First-principles data

Q: What does r²SCAN give for orthorhombic Ba3P3O10Br (P2_12_12_1, orthorhombic)?
A: The electrons per atom (filled shells, Br 4p) is 5.8 and the band centre from the valence band top (filled shells, Br 4p) is -0.46 eV.

Q: What does r²SCAN give for rhombohedral Ca2PbTeO6 (R3, rhombohedral)?
A: The calculated least direct gap is 3.20 eV and the calculated band gap with spin-orbit coupling is 2.98 eV.

Task: estimate the r²SCAN result for tetragonal Ta2WRh (P4/mmm, tetragonal).
Answer: plasma frequency 5.13 eV, rms Fermi velocity 4.95 ×10⁵ m/s, resistivity times mean free path 9.81 ×10⁻¹⁶ Ω m², lowest plasma frequency 4.97 eV, highest plasma frequency 5.45 eV and resistivity times mean free path along best axis 8.81 ×10⁻¹⁶ Ω m²

Task: estimate the r²SCAN result for trigonal CaMgPt2Si2 (P-3m1, trigonal).
Answer: mean Bader charge (Ca) 1.46 e, mean Bader charge (Mg) 1.65 e, mean Bader charge (Pt) -1.94 e and mean Bader charge (Si) 0.39 e

Task: estimate the r²SCAN result for trigonal GdAgZnP2 (P3m1, trigonal).
Answer: volume 19.6 Å³ per atom

Task: estimate the r²SCAN result for monoclinic Y2Zr (C2/m, monoclinic).
Answer: field gradient Vzz (Zr) 5.33 ×10²¹ V/m², field gradient's asymmetry (Zr) 0.81, quadrupole coupling size (Zr) 22.7 MHz and highest NQR line (Zr) 6.19 MHz

Task: estimate the r2SCAN+rVV10 result for K3SmTb2Te6 (C2/m).
Answer: nearest neighbours (Tb–Te) 3.10 Å, nearest neighbours (Sm–Te) 3.14 Å and nearest neighbours (K–Te) 3.46 Å

Task: estimate the r²SCAN result for AuRhSe2 (R-3m).
Answer: bulk modulus 95 GPa

Q: What does r²SCAN give for tetragonal Sr2RhIr3Ga4 (P-4m2, tetragonal)?
A: The states at the Fermi level per eV per atom of its element (Sr 4d) is 0.20, the states at the Fermi level per eV per atom of its element (Rh 4d) is 0.31, the states at the Fermi level per eV per atom of its element (Ir 5d) is 0.38, the states at the Fermi level per eV per atom of its element (Ga 4s) is 0.051 and the states at the Fermi level per eV per atom of its element (Ga 4p) is 0.30.

Q: What does r²SCAN give for monoclinic LaAcInN3 (P2_1/m, monoclinic)?
A: The distance to the next valence band is 0.11 eV.

Q: What does r²SCAN give for tetragonal YPt3Sb (I4mm, tetragonal)?
A: The reflectance (450 nm) is 52 %, the reflectance (550 nm) is 50 %, the reflectance (633 nm) is 54 % and the reflectance (650 nm) is 55 %.

Q: What does r²SCAN give for α-Ca2P2O7?
A: The hole mass (along b) is 6.2 m_e, the hole mass (at 6° from a) is 13 m_e and the hole mass (at 6° from the normal to the ab plane) is 41 m_e.

Task: estimate the r²SCAN result for orthorhombic ScCoSn (Cmcm, orthorhombic).
Answer: states at the Fermi level 0.58 per eV per atom

Q: What does r2SCAN+rVV10 give for orthorhombic Ac3As2Se (Immm, orthorhombic)?
A: The plasma frequency is 3.67 eV, the rms Fermi velocity is 7.64 ×10⁵ m/s, the resistivity times mean free path is 28.3 ×10⁻¹⁶ Ω m², the lowest plasma frequency is 3.43 eV, the highest plasma frequency is 3.81 eV and the resistivity times mean free path along best axis is 26.9 ×10⁻¹⁶ Ω m².

Q: What does r2SCAN+rVV10 shifted to the HSE06 gap give for Rb4Ba2SnP4 (Cc)?
A: The calculated onset above band gap is 0.19 eV, the onset of direct absorption at 10 per μm is 2.42 eV, the direct absorption at 589 nm is 7.8 per μm and the efficiency of an ideal solar cell 0.5 μm thick by direct absorption is 26.6 %.

Task: estimate the r2SCAN+rVV10 result for monoclinic In3IBrCl (P2_1/m, monoclinic).
Answer: electrons per atom (filled shells, In 5s) 1.8, band centre from the valence band top (filled shells, In 5s) -3.21 eV, electrons per atom (filled shells, In 5p) 1.0, electrons per atom (filled shells, I 5p) 5.2, band centre from the valence band top (filled shells, I 5p) -2.44 eV and electrons per atom (filled shells, Br 4p) 5.3